1. orthorhombic CuAl3P2Se2 (space group Pmc21), carriers: holes: HSE06 with spin-orbit coupling where it matters, at 300 K valence-band DOS effective mass md* from HSE06 1.38 m_0
2. CdSiP2 (space group I-42d): HSE06 with spin-orbit coupling where it matters, at 300 K valence-band DOS effective mass md* from HSE06 0.44 m_0
3. tetragonal MgZnBe2Te4 (space group I-4): HSE06 with spin-orbit coupling where it matters, at 300 K valence-band DOS effective mass md* from HSE06 0.72 m_0
4. monoclinic Ag2MgSn2Cl8 (space group C2): HSE06 with spin-orbit coupling where it matters, at 300 K valence-band DOS effective mass md* from HSE06 6.86 m_0
5. ZnHfN2 (space group P3m1), carriers: holes: HSE06 with spin-orbit coupling where it matters, at 300 K valence-band DOS effective mass md* from HSE06 0.61 m_0
6. tetragonal Be2GeSiP4 (space group I-4): HSE06 with spin-orbit coupling where it matters, at 300 K valence-band DOS effective mass md* from HSE06 0.68 m_0
7. orthorhombic CuAlTeS (space group I212121): HSE06 with spin-orbit coupling where it matters, at 300 K valence-band DOS effective mass md* from HSE06 0.53 m_0
8. CdBeSe2 (space group I-42d): HSE06 with spin-orbit coupling where it matters, at 300 K valence-band DOS effective mass md* from HSE06 0.65 m_0
9. tetragonal Cu3Al3Si5P8Se4 (space group I-4), carriers: holes: HSE06 with spin-orbit coupling where it matters, at 300 K valence-band DOS effective mass md* from HSE06 1.19 m_0
10. Cu2Al2Te3Se (space group C2), carriers: holes: HSE06 with spin-orbit coupling where it matters, at 300 K valence-band DOS effective mass md* from HSE06 0.52 m_0
11. Ag3SiH2I3 (space group P21/m), carriers: holes: HSE06 with spin-orbit coupling where it matters, at 300 K valence-band DOS effective mass md* from HSE06 0.98 m_0
12. monoclinic Mg2ZnBeTe4 (space group Pc), carriers: holes: HSE06 with spin-orbit coupling where it matters, at 300 K valence-band DOS effective mass md* from HSE06 0.65 m_0
13. AgZnAlTe3 (space group C2221), carriers: holes: HSE06 with spin-orbit coupling where it matters, at 300 K valence-band DOS effective mass md* from HSE06 0.45 m_0
14. monoclinic Ag2HgSnTe2S2 (space group C2): HSE06 with spin-orbit coupling where it matters, at 300 K valence-band DOS effective mass md* from HSE06 0.48 m_0
15. triclinic Ag4SnGe3P4H12I8Br4 (space group P1): HSE06 with spin-orbit coupling where it matters, at 300 K valence-band DOS effective mass md* from HSE06 0.78 m_0
16. CdBeTe2 (space group I-42d): HSE06 with spin-orbit coupling where it matters, at 300 K valence-band DOS effective mass md* from HSE06 0.55 m_0
17. Mg2CdZn2S5 (space group C2): HSE06 with spin-orbit coupling where it matters, at 300 K valence-band DOS effective mass md* from HSE06 1.98 m_0
18. orthorhombic Ba3PO2N2H (space group Pnma), carriers: holes: HSE06 with spin-orbit coupling where it matters, at 300 K valence-band DOS effective mass md* from HSE06 3.91 m_0
19. orthorhombic B3PS3 (space group C2221), carriers: holes: HSE06 with spin-orbit coupling where it matters, at 300 K valence-band DOS effective mass md* from HSE06 0.83 m_0
20. orthorhombic AgAl2AsS2 (space group Cmc21): HSE06 with spin-orbit coupling where it matters, at 300 K valence-band DOS effective mass md* from HSE06 0.93 m_0
21. orthorhombic CdZn4Be3Se8 (space group Cmm2), carriers: holes: HSE06 with spin-orbit coupling where it matters, at 300 K valence-band DOS effective mass md* from HSE06 0.52 m_0
22. tetragonal Tl4In3AlS8 (space group P4/nbm): HSE06 with spin-orbit coupling where it matters, at 300 K valence-band DOS effective mass md* from HSE06 0.89 m_0
23. tetragonal MgBeTe2 (space group I-42d): HSE06 with spin-orbit coupling where it matters, at 300 K valence-band DOS effective mass md* from HSE06 0.63 m_0
24. orthorhombic Be4TeS3 (space group Pmn21): HSE06 with spin-orbit coupling where it matters, at 300 K valence-band DOS effective mass md* from HSE06 0.73 m_0
25. tetragonal MgZn2Be3Te6 (space group I-42d), carriers: holes: HSE06 with spin-orbit coupling where it matters, at 300 K valence-band DOS effective mass md* from HSE06 0.75 m_0
26. AgBe2AlTe4 (space group I-4): HSE06 with spin-orbit coupling where it matters, at 300 K valence-band DOS effective mass md* from HSE06 0.44 m_0
27. monoclinic In6S7 (space group P21/m): HSE06 with spin-orbit coupling where it matters, at 300 K valence-band DOS effective mass md* from HSE06 0.52 m_0
28. tetragonal MgZnTe2 (space group P-4m2): HSE06 with spin-orbit coupling where it matters, at 300 K valence-band DOS effective mass md* from HSE06 0.80 m_0
29. MgAl2As2Te (space group Cmc21), carriers: holes: HSE06 with spin-orbit coupling where it matters, at 300 K valence-band DOS effective mass md* from HSE06 0.58 m_0
30. orthorhombic Mg6ZnAlSbTe7 (space group Pmn21): HSE06 with spin-orbit coupling where it matters, at 300 K valence-band DOS effective mass md* from HSE06 0.56 m_0
31. TlInS2 (space group C2/c), carriers: holes: HSE06 with spin-orbit coupling where it matters, at 300 K valence-band DOS effective mass md* from HSE06 0.50 m_0
32. MgGeN2 (space group I-42d): HSE06 with spin-orbit coupling where it matters, at 300 K valence-band DOS effective mass md* from HSE06 1.05 m_0